Calculated properties

At the r2SCAN+rVV10 level, the reaction O-H* + WCl5 → O-WCl4* + HCl on model SiOCH: methylated a-SiO2, 2.8 Si-CH3 nm⁻², 1.4 OH nm⁻² (A = 1.45 nm² per cell) (remark: one patch of a glass that a learned potential made; the slab may have a lower form) shows a newly formed W-O bond length in the product of 1.81 Å.
At the PBEsol ΔSCF on r2SCAN geometries level, an Al atom (bonded to 4 O at 1.73 to 1.79 Å; 5.0 Å into the amorphous Al2O3 from the electrode's outer plane) in a stack of amorphous Al2O3 between TiN(001) electrodes with 5.2 more O per nm² (remark: atoms' shifts narrowly missed their lab check; one small model of the interface; the stack has a lower, rebuilt form; the oxide's binding energies are probably too high) shows an Al 2p BE (vs. EF, calibrated to one measured line) of 75.00 eV.
According to HSE06 on r2SCAN geometries, an O atom (bonded to 3 Ga and 1 Zn; to 2 Ga and 1 Zn without the defect; 2.50 Å from the defect) at an O vacancy holding two H (charge 0; as two H on metals; the missing O was bonded to 2 In and 2 Ga; nearest metals Ga at 1.8 Å, In at 2.1 Å, Ga at 2.4 Å, In at 2.5 Å and In at 3.6 Å) in amorphous InGaZnO4 cooled from the melt at 270 K/ps (remark: such values missed their lab check; a learned potential made the glass) has a ¹⁷O quadrupolar coupling constant C_Q of 3.84 MHz.
According to ωB97M-V//r2SCAN+rVV10, the etch reaction AlF3(s) + 2 HNMe2(g) → AlF(NMe2)2(g) + 2 HF(g) of AlF3 (bulk) [R-3c] (remark: only r2SCAN+rVV10 has a lab check's verdict) has an overall reaction energy per removed atom of 5.21 eV.
At the B3LYP-D4/C-PCM level, HF attack on a GeH2(OH)-SiH3 cluster representing SiGe with Ge–Si bond rupture in aqueous medium (adduct-free direct pathway, 1 M etchant, 3 added explicit waters) (remark: this method missed its lab check; ωB97M-V's barriers for Ge and SiGe are far above those from measured etch rates) shows a Gibbs free energy increase at 25 °C between the two points that define the ωB97M-V barrier of 159.6 kJ mol⁻¹.
According to r2SCAN+rVV10, polar orthorhombic (Pca21) Hf0.5Zr0.5O2 with Ca on 3.12% of the cation sites and compensating vacancies on 1.56% of the O sites (stress-free, one quasi-random Zr16Hf15CaO63 cell) has an average Bader charge of Ca of 1.58 e, an average Bader charge of Hf of 2.73 e, an average Bader charge of Zr of 2.69 e and an average Bader charge of O of -1.36 e.
At the transition-state theory on r2SCAN+rVV10 level, the reaction SiH2Cl2(g) → SiH2Cl* + Cl* (dissociative adsorption; SiH2Cl goes to the Si atom and Cl to the Ge atom) at neighbouring atoms of two dimers in one row (bare Si and bare Ge) on otherwise hydrogen-covered silicon (001)-(2×1) surface (A = 2.36 nm² per surface cell) (remark: this method missed its lab check on barriers) shows a log₁₀ of the first-order rate constant for reaction from the adsorbed state, in s⁻¹, at 800 °C of 10.9 and a log₁₀ of the first-order rate constant for reaction from the adsorbed state, in s⁻¹, at 1000 °C of 11.0.
At the PBEsol level, anatase-type TiO2 containing 1 interstitial H and 1 Ti-site Dy for every 8 formula units (stress-free P1 structure, lowest-energy arrangement identified, parent anatase axes, a ≤ b) (remark: the same calculation in PBEsol on the r2SCAN+rVV10 structure missed its lab check) shows a high-frequency dielectric constant along a of 5.92, an ion-clamped dielectric constant along b of 6.23 and a clamped-ion dielectric constant in the c direction of 5.64.
According to scalar-relativistic MP2, an isolated pair of neutral Nb and Sb atoms (lowest electronic state found, spin-unrestricted) (remark: unlike r2SCAN's) has a twice the total spin projection (2S_z) at 2.4 Å of 0.00.
According to RPBE on r2SCAN+rVV10 geometries, single Ta atom on freestanding pristine monolayer GaS (remark: not checked against measurements; a trap on the path costs more to leave) has an energy barrier for passing through the monolayer from the landing site of 0.42 eV.
According to B2GP-PLYP-D3(BJ)//ωB97X-D3(BJ), the gas-phase dissociative ionization e⁻ + isoprene → CH3C(CH2)CCH2⁺ + H + 2 e⁻ (parent molecule: 2-methyl-1,3-butadiene) (remark: this method's mean absolute error is over its lab check's limit) has a 0 K thermochemical limit for the reaction of 11.43 eV.
According to optB88-vdW//PBE0-D3(BJ), the gas-phase reaction Al(CH2CHCH2)(CH3)2 → Al(CH3)2 + CH2CHCH2 (remark: not checked against measurements) has a molar reaction enthalpy at 298 K of 265.5 kJ mol⁻¹.
According to r2SCAN+rVV10, layered hexagonal phase of Al0.75Sc0.25N with a lanthanum cation fraction of 8.33%, constrained to stay flat (epitaxial constraint: wurtzite-phase (0001), biaxial strain +3%, single quasirandom configuration, Al32Sc12La4N48) (remark: not checked against measurements) has a lattice constant a of 3.391 Å and a cell parameter c of 4.525 Å.
At the LDA + Landauer transport level, Mn at the symmetric tilt GB in hcp Ru with boundary plane (11-22) and tilt axis [1-100] (on Ru sites, solute coverage 1.06 atoms/nm²) (remark: the same calculation in r2SCAN missed its lab check on pure metals' clean boundaries; the functionals differ widely on the added resistance; what a magnetic solute adds depends strongly on the functional; may not be converged) shows an AR_↑ of 0.809 fΩ m² and a specific resistance, ↓ spin channel only of 0.866 fΩ m².
At the HSE06 (relaxed in HSE06) level, O interstitial in amorphous In-Ga-O (In:Ga = 1:5) (average over sites) (remark: a learned potential made the glass; not checked against measurements, and a related check on crystals missed; the RPA puts such levels lower in energy) shows an E_CBM - E(0/2-) of 1.38 eV.
At the r2SCAN+rVV10 level, isolated Ru atom on defective free-standing ML 1T-HfS2 (one V_S, upper S sublayer) (at its adsorption site for approach from above, sheet supercell of 47 atoms) shows an E_HOMO vs. vacuum level on the side with the atom of -5.85 eV and an E_LUMO − E_vac (atom side) of -4.91 eV.
At the r2SCAN level, orthorhombic Pca2_1 Hf0.5Zr0.5O2:Y (6.25% of cation sites) with compensating vacancies on 1.56% and additional uncompensated vacancies on 1.56% of the O sites (zero stress, single Hf15Zr15Y2O62 SQS, homogeneous polarization switching via the tetragonal phase) (remark: not checked against measurements) shows an energy of the switched state referenced to the as-built state, dopants staying on the same sites of 13.4 meV per formula unit and a Ps = ΔP/2 along the c axis of 45.8 μC/cm².
At the rev-vdW-DF2 level, Rh(CH3C(CH2)CH3)Cl2* → RhCl2* + CH3C(CH2)CH3* on the Al/Rh-terminated RhAl(110) surface (remark: this method puts whole depositions too far uphill) shows a reaction energy relative to isolated adsorbed species, without coadsorbate interactions of -0.22 eV.
According to RPBE//rev-vdW-DF2, SiH3CH3 dissociation into CH3 and SiH3 on the Si-terminated (011) surface of PtSi (lattice axes b < a < c) has an apparent activation energy relative to the gas-phase reactant of 1.71 eV.
At the ωB97X-D3(BJ) level, gaseous AlMe3(PMe3)⁺ (doublet, cation of: trimethyl(trimethylphosphine)aluminium) shows a largest ∠C–Al–P of 110 degrees.
According to r2SCAN, B on Si's site next to F on O's site in HfSiO4 [I41/amd] (charge 0, Cs symmetry, atom: the defect's F, with 2 Hf, 1 B and 2 O as neighbours) has a largest principal self-force constant with all other atoms frozen of 15.3 eV/Å², a self-force constant along the middle principal axis with the rest of the lattice frozen of 8.55 eV/Å² and a minimum principal value of the onsite force-constant tensor Φii (all other atoms clamped) of 2.74 eV/Å².
According to transition-state theory on HSE06-D3(BJ)//r2SCAN+rVV10, the reaction O-H* + MoCl5 → O-MoCl4* + HCl at a full inhibitor layer of ethanol (bound by EtOH + OH* → C2H5O* + H2O; 5.9 per nm²) on amorphous HfO2 surface with an OH density of 6.7 nm⁻² (1.19 nm² surface unit cell, gas-phase pressure of 10 Pa) (remark: not checked against measurements; from a constrained structure, not a true saddle; its electronic state is in doubt; one patch of a glass that a learned potential made; with estimated vibrations) has an Arrhenius activation energy for reaction from the adsorbed state (400 °C) of 0.79 eV and a log10 k_fwd (k_fwd in s⁻¹, adsorbed reactant) at 400 °C of 4.8.
At the r2SCAN with semicore states level, an O atom (bonded to 3 In at 2.05 to 2.19 Å) in amorphous In2O3 (defect-free, melt-quenched sample 3) (remark: such values missed their lab check; a learned potential made the glass) shows a ¹⁷O quadrupolar coupling constant C_Q of 4.82 MHz.
At the RPBE//rev-vdW-DF2 level, the reaction 3 CoSi(s) + CoCp(CO)2(g) → 2 Co2Si(s) + SiO2(s) + 23/4 C(s) + 5/4 CH4(g) (remark: this method missed its lab check, putting depositions too far uphill) shows an electronic energy change of the reaction, ΔE of -5.27 eV, a Gibbs reaction energy at 200 °C, all gases at 1 bar each of -4.82 eV, a Gibbs reaction energy at 300 °C, all gases at 1 bar each of -4.73 eV and a Gibbs reaction energy at 400 °C, all gases at 1 bar each of -4.63 eV.
According to PBE0-D3(BJ)//ωB97X-D3(BJ), the loss of NH2 from TaF2(NH2) to give TaF2 in the gas phase (remark: not checked against measurements; a ground state's spin is unsure) has a bond dissociation energy (BDE) at 0 K of 4.32 eV.
At the PBEsol + Landauer transport level, B solute at the bcc W Σ7 (321)[-111] STGB (interstitial solute, 1.06×10¹⁴ atoms/cm²) (remark: the same calculation in r2SCAN missed its lab check on pure metals' clean boundaries; may not be converged) shows an added area-specific resistance vs. the undoped boundary of 0 fΩ m², a resistance–area product (RA) of 1.10 fΩ m², an average reflection probability R of 50.2 % and an areal Landauer conductance of 0.4549 ×10¹⁵ S/m².
According to ωB97M-V//ωB97X-D3(BJ), the gas-phase dissociation YH(OMe)2⁻ → YH(OMe)⁻ + OCH3 (remark: not checked against measurements) has a fragmentation energy at 0 K of 4.59 eV.
At the PBEsol on r2SCAN geometries level, the W_Si defect in CoSi2 (cobalt disilicide) [Fm-3m, #225] (remark: not checked against measurements) shows a heat of solution of tungsten (references: bulk W and bulk Si) of 1.15 eV.
At the RPBE-D3//r2SCAN+rVV10 level, N2/β-Si3N4(0001) with 6.0 OH and 6.0 NH per nm² (0.67 intact molecules per nm²) (remark: not checked against measurements; the surface is metastable, as it has a lower form) shows a binding energy to the surface (negative if bound) of -0.15 eV.
At the r2SCAN level, an O atom (bonded to 2 In and 1 Zn; 3.23 Å from the defect) at interstitial H (charge -1; as H on metal; nearest metals Zn at 1.7 Å, In at 1.9 Å, Zn at 2.6 Å, Zn at 2.8 Å and Zn at 3.2 Å) in amorphous In-Zn oxide (In:Zn = 1:3) (remark: not checked against measurements; a learned potential made the glass; usually not the lowest form at this charge; without the cell's charged background, about 0.2 eV higher per unit of positive charge; with the core hole its sign may differ) shows an initial-state contribution to the O 1s binding energy shift from the average over O atoms in the defect-free film of -0.21 eV and an initial-state ΔBE(O 1s) vs. the same atom without the defect of 0.09 eV.
According to r2SCAN+rVV10, perovskite BaTiO3 with 6 Hf for Ti in 8 formula units (one quasi-random cell, stress-free, space group P4mm) (remark: not checked against measurements) has an O character of the VBM of 0.99, a Ti weight at the conduction band minimum (CBM) of 0.73, a Hf weight at the conduction band minimum (CBM) of 0.15 and an O weight at the conduction band minimum (CBM) of 0.09.
At the r2SCAN level, a B_Ga-F_N pair in wurtzite gallium nitride (charge +2, Cs symmetry, local vibrational mode: the 6th highest of 9, mostly of atoms other than the defect's B and F, in a phonon gap) shows a fractional contribution to the kinetic energy of the mode from one nitrogen atom located 1.52 Å from the defect boron of 0.43 and a fractional contribution to the kinetic energy of the mode from one nitrogen atom located 1.53 Å from the defect boron of 0.40.